Simulation summary

Crystal  Space group  Theory  Result
Y2CoAu  P4/mmm  DFT-r2SCAN  Im ε_inter at ħω = 3 eV 10; Im ε_inter at ħω = 5 eV 8.8
Mg4P6N12Se  I-43m  r2SCAN shifted to the HSE06 gap  direct absorption edge (α = 10 μm⁻¹) 7.03 eV; optical absorption coefficient for vertical transitions at a wavelength of 589 nm 0.00 per μm; ideal solar cell efficiency for a 0.5 μm thick absorber with direct absorption only 0.0 %